Computed values

crystal, case, theory, remark, result
GaAs (F-43m) with Te on 3.7% of the As sites (8.1×10²⁰ cm⁻³), "periodic array of neutral dopants, at the undoped r2SCAN lattice, no spin-orbit coupling", TASK on r2SCAN geometries, not checked against measurements, number of free electrons per dopant 1
"ZnO:Zr (P6_3mc, N_Zr = 5.9×10²⁰ cm⁻³, substitutional on 1.39% of the Zn sublattice)", "periodic array of neutral dopants, at the undoped r2SCAN lattice, no spin-orbit coupling", LAK on r2SCAN geometries, not checked against measurements, number of free electrons per dopant 2
rhombohedral (R3m) InGaZnO4 in which 6.25% of the Zn is replaced by Ge ([Ge] = 7.7×10²⁰ cm⁻³), "crystal with Ga and Zn in separate layers, periodic array of neutral dopants, at the undoped r2SCAN lattice, no spin-orbit coupling", LAK on r2SCAN geometries, not checked against measurements, number of free electrons per dopant 2
F-43m InAs containing 5.6×10²⁰ cm⁻³ of Te_As defects (3.12% of As sites), "periodic array of neutral dopants, at the undoped r2SCAN+rVV10 lattice, no spin-orbit coupling", HSE06 on r2SCAN geometries, not checked against measurements, number of free electrons per dopant 1; calculated band gap of the undoped host 0.381 eV
F-43m SiGe containing 2.2×10²⁰ cm⁻³ of P_Ge defects (0.926% of Ge sites), "ordered alloy, periodic array of neutral dopants, at the undoped r2SCAN lattice, no spin-orbit coupling", LAK on r2SCAN geometries, not checked against measurements, number of free electrons per dopant 1
rhombohedral InGaZnO4 (R3m) with Lu substituting for 25% of the Zn (3.1×10²¹ dopants per cm³), "crystal with Ga and Zn in separate layers, periodic array of neutral dopants, at the undoped r2SCAN lattice, no spin-orbit coupling", LAK on r2SCAN geometries, not checked against measurements, number of free electrons per dopant 1
rhombohedral InGaZnO4 (R3m) with Nb substituting for 11.1% of the In (1.4×10²¹ dopants per cm³), "crystal with Ga and Zn in separate layers, periodic array of neutral dopants, at the undoped r2SCAN lattice, site symmetry m, no spin-orbit coupling", DFT-r2SCAN, "not checked against measurements; another form is close in energy, and other methods may prefer it; one dopant per cell can't show mixed charge states", number of free electrons per dopant 1
β-Ga2O3 (C2/m) with substitutional Si_Ga at a concentration of 3.2×10²¹ cm⁻³ (8.33% of Ga sites), "periodic array of neutral dopants, site beside 4 O, at the undoped r2SCAN lattice, no spin-orbit coupling", LAK on r2SCAN geometries, not checked against measurements, number of free electrons per dopant 1
InAs (F-43m) with Si on 3.12% of the In sites (5.6×10²⁰ cm⁻³), "periodic array of neutral dopants, at the undoped r2SCAN+rVV10 lattice, no spin-orbit coupling", LAK on r2SCAN geometries, not checked against measurements, number of free electrons per dopant 1
rhombohedral InGaZnO4 (R3m) with Hf substituting for 25% of the Ga (3.1×10²¹ dopants per cm³), "crystal with Ga and Zn in separate layers, periodic array of neutral dopants, at the undoped r2SCAN lattice, no spin-orbit coupling", DFT-r2SCAN, not checked against measurements, number of free electrons per dopant 1
ZnO (P63mc) with B on 6.25% of the Zn sites (2.6×10²¹ cm⁻³), "periodic array of neutral dopants, at the undoped r2SCAN lattice, no spin-orbit coupling", DFT-r2SCAN, not checked against measurements, number of free electrons per dopant 1
"ZnO:Ta (P6_3mc, N_Ta = 8.8×10²⁰ cm⁻³, substitutional on 2.08% of the Zn sublattice)", "periodic array of neutral dopants, at the undoped r2SCAN lattice, site symmetry 3m, no spin-orbit coupling", TASK on r2SCAN geometries, not checked against measurements; one dopant per cell can't show mixed charge states, number of free electrons per dopant 1